[r2SCAN meta-GGA] Rb2B10O14(OH)4·H2O in P-1, No. 2: mean Rb Bader volume = 27.1 Å3, mean H Bader volume = 1.8 Å3, mean B Bader volume = 1.4 Å3, mean O Bader volume = 16.6 Å3
[r2SCAN meta-GGA] Fe2Zn in Cmcm: mean Fe Bader volume = 12.1 Å3, mean Zn Bader volume = 12.2 Å3
[r²SCAN+rVV10] BiP2Se6Tl in P2_1/c, No. 14: mean Tl Bader volume = 29.9 Å3, mean Bi Bader volume = 23.9 Å3, mean P Bader volume = 14.8 Å3, mean Se Bader volume = 30.6 Å3
[r2SCAN meta-GGA] RhTaTi2 in P4/mmm, No. 123: mean Ti Bader volume = 10.5 Å3, mean Ta Bader volume = 22.0 Å3, mean Rh Bader volume = 20.9 Å3
[r²SCAN+rVV10] CsKNa2Se2 in P4mm, No. 99: mean Cs Bader volume = 40.0 Å3, mean K Bader volume = 25.3 Å3, mean Na Bader volume = 10.0 Å3, mean Se Bader volume = 50.0 Å3
[r2SCAN meta-GGA] Tl2Cr2O7 in P-1: mean Tl Bader volume = 27.5 Å3, mean Cr Bader volume = 7.3 Å3, mean O Bader volume = 16.4 Å3
[r2SCAN meta-GGA] RbGeIO6 in P312: mean Rb Bader volume = 27.0 Å3, mean Ge Bader volume = 6.2 Å3, mean I Bader volume = 8.7 Å3, mean O Bader volume = 15.2 Å3
[r²SCAN+rVV10] La3AlTe6 in Cmc21: mean La Bader volume = 23.9 Å3, mean Al Bader volume = 8.8 Å3, mean Te Bader volume = 46.2 Å3
[r2SCAN meta-GGA] Ni2ScSi in P6_3/mmc, No. 194: mean Sc Bader volume = 10.2 Å3, mean Ni Bader volume = 14.6 Å3, mean Si Bader volume = 15.0 Å3
[r2SCAN meta-GGA] SmRhGe in Pnma: mean Sm Bader volume = 18.1 Å3, mean Rh Bader volume = 21.0 Å3, mean Ge Bader volume = 19.1 Å3
[r2SCAN meta-GGA] CoRu3 in P-6m2, No. 187: mean Co Bader volume = 11.0 Å3, mean Ru Bader volume = 13.6 Å3
[r2SCAN meta-GGA] BiO6PbSb in P-31c, No. 163: mean Pb Bader volume = 14.0 Å3, mean Bi Bader volume = 18.3 Å3, mean Sb Bader volume = 9.1 Å3, mean O Bader volume = 14.5 Å3
[r²SCAN+rVV10] Ca2GaPd in R3m, No. 160: mean Ca Bader volume = 24.1 Å3, mean Pd Bader volume = 36.0 Å3, mean Ga Bader volume = 30.5 Å3
[r²SCAN+rVV10] GaI3K2 in Immm, No. 71: mean K Bader volume = 22.3 Å3, mean Ga Bader volume = 26.6 Å3, mean I Bader volume = 56.8 Å3
[r²SCAN+rVV10] GaLa2Sb4 in P-4m2, No. 115: mean La Bader volume = 23.4 Å3, mean Ga Bader volume = 19.8 Å3, mean Sb Bader volume = 34.2 Å3
[r2SCAN meta-GGA] B7Mo3Y in Pnma, No. 62: mean Y Bader volume = 13.2 Å3, mean Mo Bader volume = 12.7 Å3, mean B Bader volume = 8.3 Å3
[r2SCAN meta-GGA] C2SSc4Si in P-6m2, No. 187: mean Sc Bader volume = 10.1 Å3, mean Si Bader volume = 29.0 Å3, mean C Bader volume = 17.8 Å3, mean S Bader volume = 22.8 Å3
[r²SCAN+U] CsNaPuF6 in P-31c: mean Cs Bader volume = 38.3 Å3, mean Na Bader volume = 8.3 Å3, mean Pu Bader volume = 16.8 Å3, mean F Bader volume = 18.8 Å3
[r²SCAN+rVV10] CsRbSbTl in Imm2, No. 44: mean Cs Bader volume = 40.0 Å3, mean Rb Bader volume = 32.0 Å3, mean Tl Bader volume = 43.0 Å3, mean Sb Bader volume = 53.2 Å3
[r²SCAN+rVV10] C5H9N2O4P in P2_1, No. 4: mean C Bader volume = 10.7 Å3, mean H Bader volume = 3.8 Å3, mean P Bader volume = 2.9 Å3, mean O Bader volume = 17.9 Å3, mean N Bader volume = 15.9 Å3
[r2SCAN meta-GGA] CoLaSb2 in P4/nmm, No. 129: mean La Bader volume = 22.7 Å3, mean Co Bader volume = 14.7 Å3, mean Sb Bader volume = 30.9 Å3
[r2SCAN meta-GGA] Ca2GePd2 in Fdd2, No. 43: mean Ca Bader volume = 14.6 Å3, mean Pd Bader volume = 26.3 Å3, mean Ge Bader volume = 25.4 Å3
[r²SCAN+rVV10] C7H5ClN2O3 in P2_1/c, No. 14: mean C Bader volume = 9.1 Å3, mean H Bader volume = 4.5 Å3, mean O Bader volume = 16.2 Å3, mean N Bader volume = 11.9 Å3, mean Cl Bader volume = 29.0 Å3
[r2SCAN meta-GGA] S5Sr2ZnZr in Cmc2_1, No. 36: mean Sr Bader volume = 18.5 Å3, mean Zn Bader volume = 12.9 Å3, mean Zr Bader volume = 12.6 Å3, mean S Bader volume = 28.7 Å3
[r²SCAN+U] quadruple perovskite Cr4Cu3LaO12: mean La Bader volume = 15.4 Å3, mean Cu Bader volume = 8.9 Å3, mean Cr Bader volume = 7.2 Å3, mean O Bader volume = 10.4 Å3
[r2SCAN meta-GGA] Ni4P4Y3 in Immm, No. 71: mean Y Bader volume = 14.1 Å3, mean Ni Bader volume = 13.5 Å3, mean P Bader volume = 18.4 Å3
[r2SCAN meta-GGA] Cd2F8NaZn in Cmmm, No. 65: mean Na Bader volume = 8.4 Å3, mean Cd Bader volume = 14.3 Å3, mean Zn Bader volume = 7.7 Å3, mean F Bader volume = 15.3 Å3
[r2SCAN meta-GGA] Sr3Ga8Al3 in Immm: mean Sr Bader volume = 18.4 Å3, mean Ga Bader volume = 22.7 Å3, mean Al Bader volume = 18.3 Å3
[r²SCAN+rVV10] MgSe4Sn3 in R-3m, No. 166: mean Mg Bader volume = 6.7 Å3, mean Sn Bader volume = 23.2 Å3, mean Se Bader volume = 31.8 Å3
[r2SCAN meta-GGA] InNbTi6 in Pm-3, No. 200: mean Ti Bader volume = 14.6 Å3, mean Nb Bader volume = 28.3 Å3, mean In Bader volume = 27.3 Å3
[r²SCAN+U] CoO5RaSr2 in I4/mcm, No. 140: mean Ra Bader volume = 25.5 Å3, mean Sr Bader volume = 16.4 Å3, mean Co Bader volume = 8.9 Å3, mean O Bader volume = 15.0 Å3
[r2SCAN meta-GGA] Cr3NNb3 in Fd-3m, No. 227: mean Nb Bader volume = 14.6 Å3, mean Cr Bader volume = 13.4 Å3, mean N Bader volume = 10.0 Å3